First-principles data

C14H8Br6 (space group P-1) / r2SCAN+rVV10 shifted to the HSE06 gap / onset of direct absorption at 1 per μm 3.26 eV / calculated onset above band gap 0.06 eV / onset of direct absorption at 10 per μm 3.55 eV / direct absorption at 589 nm 0.00 per μm / efficiency of an ideal solar cell 0.5 μm thick by direct absorption 2.4 %